First-principles data

When ordered Cd₀.₂₅Zn₀.₇₅Se₀.₇₅Te₀.₂₅ [P3m1] is calculated with MN15-L, the hole effective mass m_h* harmonically averaged over directions is 0.316 mₑ. We ran rev-vdW-DF2 on Cl5 Cs1 In4 [I4/m] and found that its hole effective mass m_h* harmonically averaged over directions is 0.774 mₑ. We ran PBEsol+D3 on O2 S3 Sb2 Sr2 [C2/m] and found that its hole effective mass m_h* harmonically averaged over directions is 0.422 mₑ. When Cd1 O4 Rb2 Zr1 [I4̄] is calculated with DFT (PBEsol), the hole effective mass m_h* harmonically averaged over directions is 3.012 mₑ, the Voigt–Reuss–Hill shear modulus is 11.59 GPa, the Young's modulus (Voigt–Reuss–Hill average) is 31.68 GPa, the stiffness matrix element C11 is 88.44 GPa and the stiffness matrix element C12 is 34.43 GPa. We ran SOGGA on Li1 P1 Sr1 [P4/nmm] and found that its hole effective mass m_h* harmonically averaged over directions is 0.260 mₑ. When Pb4Cd2Se3Te3 [Cm] is calculated with AM05, the hole effective mass m_h* harmonically averaged over directions is 0.198 mₑ. We ran DFT (PBEsol) on Cl1 Cs3 O4 Te1 [P4̄3m] (remark: doubtful) and found that its hole effective mass m_h* harmonically averaged over directions is 3.777 mₑ. We ran PBEsol+D3(BJ) on MgGa2S3Te [P1] (remark: doubtful) and found that its hole effective mass m_h* harmonically averaged over directions is 0.515 mₑ. When As1 Ga1 Sr1 [P3m1] is calculated with TASK, the hole effective mass m_h* harmonically averaged over directions is 0.315 mₑ. When AgAsCO [P21/m] is calculated with MS0, the hole effective mass m_h* harmonically averaged over directions is 0.461 mₑ. When MgTiRhTl [F-43m] is calculated with WC, the hole effective mass m_h* harmonically averaged over directions is 0.866 mₑ. When SrCaAuBi [F-43m] is calculated with DFT-LDA (remark: doubtful: the gap is so narrow that the bands may be inverted), the hole effective mass m_h* harmonically averaged over directions is 0.111 mₑ. We ran r2SCAN meta-GGA on Al1 O1 P1 Se2 Te1 [P1] and found that its hole effective mass m_h* harmonically averaged over directions is 1.064 mₑ, its highest Gamma-point phonon wavenumber of the calculated cell is 957.7 1/cm and its mixing energy relative to AlPOSe₃ and AlPOTe₃ in the P1 structure is 6.347 meV per atom. We ran MS2 on Al2 As2 In1 P1 [I4̄m2] and found that its hole effective mass m_h* harmonically averaged over directions is 0.259 mₑ. When Au1 Ba1 H3 [R3m] is calculated with r2SCAN meta-GGA, the hole effective mass m_h* harmonically averaged over directions is 1.241 mₑ. When Ba3La2Y2O9 [R3] is calculated with MGGAC, the hole effective mass m_h* harmonically averaged over directions is 1.426 mₑ. We ran DFT (PBEsol) on Pb6ZnSe7 [I4/mmm] (remark: doubtful) and found that its hole effective mass m_h* harmonically averaged over directions is 0.207 mₑ. We ran GLLB-SC on ordered Cd₀.₇₅Zn₀.₂₅S₀.₇₅Te₀.₂₅ [Pm] and found that its hole effective mass m_h* harmonically averaged over directions is 0.337 mₑ. We ran r2SCAN meta-GGA on CsRb3AuICl2 [Pm] (remark: doubtful) and found that its hole effective mass m_h* harmonically averaged over directions is 2.116 mₑ. We ran r2SCAN meta-GGA on Mg1 Se4 W1 [C2/c] (remark: doubtful: the gap is so narrow that the bands may be inverted) and found that its hole effective mass m_h* harmonically averaged over directions is 0.255 mₑ. We ran DFT (PBEsol) on Mg2Cd2STe3 [Cm] and found that its hole effective mass m_h* harmonically averaged over directions is 0.311 mₑ, its Voigt–Reuss–Hill shear modulus is 13.62 GPa, its Young's modulus (Voigt–Reuss–Hill average) is 36.86 GPa, its ν (Hill average) is 0.353 and its longitudinal wave velocity of the polycrystalline aggregate is 3.604 km/s. When KCu3Se2 [P-3m1] is calculated with DFT (PBEsol), the hole effective mass m_h* harmonically averaged over directions is 0.524 mₑ, the Voigt–Reuss–Hill shear modulus is 11.38 GPa, the Young's modulus (Voigt–Reuss–Hill average) is 28.50 GPa, the stiffness matrix element C11 is 45.76 GPa and the stiffness matrix element C12 is 14.53 GPa. When ordered MgSn₀.₅Si₀.₅O₃ [R3] is calculated with DFT-LDA, the hole effective mass m_h* harmonically averaged over directions is 2.030 mₑ, the Voigt–Reuss–Hill shear modulus is 103.1 GPa, the Young's modulus (Voigt–Reuss–Hill average) is 259.9 GPa, the highest Gamma-point phonon wavenumber of the calculated cell is 711.2 1/cm, the mixing energy relative to MgSiO₃ and MgSnO₃ in the R3̄ structure is 29.02 meV per atom and the ν (Hill average) is 0.260. We ran SCAN on Li2 Si1 Zn1 [F4̄3m] and found that its hole effective mass m_h* harmonically averaged over directions is 0.113 mₑ. We ran DFT (PBEsol) on Li2HgSiSSe3 [Cm] (remark: doubtful) and found that its hole effective mass m_h* harmonically averaged over directions is 1.046 mₑ. When Ag2 Au1 Cs4 Cu1 Te4 [Imm2] is calculated with r2SCAN meta-GGA, the hole effective mass m_h* harmonically averaged over directions is 0.091 mₑ, the Voigt–Reuss–Hill shear modulus is 15.45 GPa, the Young's modulus (Voigt–Reuss–Hill average) is 39.05 GPa, the highest Gamma-point phonon wavenumber of the calculated cell is 160.2 1/cm, the mixing energy relative to Cs₂AgAuTe₂ and Cs₂AgCuTe₂ in the P6̄m2 structure is -1.709 meV per atom and the ν (Hill average) is 0.264. We ran HISS+SOC on Cd1 N6 [C2] (remark: doubtful) and found that its hole effective mass m_h* harmonically averaged over directions is 3.064 mₑ. When As2 Ca1 K2 Mg1 [P4̄m2] is calculated with HISS (remark: doubtful), the hole effective mass m_h* harmonically averaged over directions is 1.575 mₑ. When ordered Sr₁.₅Ca₀.₅PbSnO₆ [P1] is calculated with HSE06 hybrid DFT (remark: doubtful), the hole effective mass m_h* harmonically averaged over directions is 0.960 mₑ. We ran r2SCAN meta-GGA on MgGeZn2S2O2 [Pmm2] and found that its hole effective mass m_h* harmonically averaged over directions is 1.196 mₑ and its highest Gamma-point phonon wavenumber of the calculated cell is 533.1 1/cm. We ran r2SCAN meta-GGA on Cl5 Cs2 Ga1 [I4mm] (remark: doubtful) and found that its hole effective mass m_h* harmonically averaged over directions is 2.935 mₑ. We ran DFT (PBEsol) on CsK3H4 [I4/mmm] and found that its hole effective mass m_h* harmonically averaged over directions is 0.808 mₑ, its Voigt–Reuss–Hill shear modulus is 9.55 GPa, its Young's modulus (Voigt–Reuss–Hill average) is 23.06 GPa, its stiffness matrix element C11 is 28.84 GPa and its stiffness matrix element C12 is 4.77 GPa.